La3FeGa3Ge2 (space group P31m), neutral La self-interstitial (La_i), 27-atom cell by r²SCAN → N(E) within ~0.4 eV of E_F 0.485 states/eV per atom
EuHg3 (0001) (space group P6_3/mmc), 5.0 Å film by MGGAC (remark: not the ground state; doubtful) → spin polarization around the Fermi energy 31.15 %
AgCu4 (100) (space group P4/nmm), 10.8 Å film by GGA-PBEsol → E_surf 1.6 J/m²
Ca4PdIn (001) (space group C2/c), 5.6 Å film by HSE → work function φ 2.8 eV
YSc2N3 (space group Cmcm) by WC → theoretical smallest direct gap 0.444 eV
CoPtSi2 (001) (space group P2_1), 4.7 Å film by GGA-PBEsol → work function φ 5.0 eV
NaTaN2 (space group I-42d) by r²SCAN → lattice constant a 5.333 Å, c lattice constant 8.778 Å
CaNbO3 (space group R3c) by PBEsol+DMFT → largest local d moment surviving at long times in the paramagnet 0.242 μ_B, largest instantaneous d-shell moment m_inst 1.498 μ_B
Sc3Cu3Se4S2 (space group Cm) by GGA-PBEsol → formation energy -1.2 eV atom⁻¹
TiO2, (001) film, about 7 Å thick by r²SCAN → theoretical smallest direct gap 2.000 eV
Mg2Ga10B3N3P12 (space group P1), close pair by GGA-PBEsol (remark: doubtful) → net spin magnetic moment per cell 0.240 μ_B, maximum local spin moment 0.040 μ_B
Ca3Pd9B2Sn (space group P-3m1), Cd substituting for Ca (12-fold site), 1 in 6 by WC → N(E) within ~0.4 eV of E_F 0.343 states/eV per atom
Ag5Al6 (space group C2/m) by GGA-PBEsol → incompressibility 103 GPa
AlGa3P2As2 (space group P-1) by HSE → calculated density 4.224 g cm⁻³, mean distance to the closest neighbouring atom 2.358 Å, lattice constant a 7.875 Å, lattice parameter b 7.878 Å, c lattice constant 7.976 Å, avg. distance from Ga to its 4 NNs 2.453 Å
SrB2F8 (space group C2/m), Si-for-B substitution (SiB), 1 in 8 by HSE (remark: doubtful: it includes the strain energy of another functional's geometry) → substitution energy E_sub 2.4 eV
In6AsSb5 (space group Amm2), neutral In antisite on the Sb site (InSb) (next to 6 In and 2 Sb), 24-atom cell by GGA-PBEsol → average displacement of first-nearest-neighbor atoms away from the defect site -0.014 Å, maximum host-atom displacement 0.259 Å
FeTa2S6 (space group Cm) by rVV10 → electron band mass 1.33 mₑ
FeNb2S6 (space group C2/m) by rVV10 → formation energy -0.9 eV atom⁻¹
Fe2CoNiPt2 (space group Amm2) by r²SCAN → magnetic moment 1.6 μB/atom
TiPt2Al, (110)-oriented slab, about 8 Å thick, with In for the outermost Al by HSE12s (remark: doubtful) → work function φ 4.4 eV
Au5Sn (space group R32) by r²SCAN → N(E) within ~0.4 eV of E_F 0.276 states/eV per atom
In3BiTe4 (space group Pmmn), Pb-for-In substitution (PbIn) (site 2 of 2), 1 in 12 by HSE → N(E) within ~0.4 eV of E_F 0.391 states/eV per atom
Cs2VF4 (100) (space group I4/mmm), 8.5 Å film by PET-OMat-S (machine-learned potential) (remark: not the ground state) → E_surf 0.3 J/m²
RuAl8 (space group I4/mmm), (100) surface, 12.6 Å film by r²SCAN → mean distance to the closest neighbouring atom 2.685 Å, slab thickness between the outermost nuclei 11.08 Å, shortest nearest-neighbor distance 2.621 Å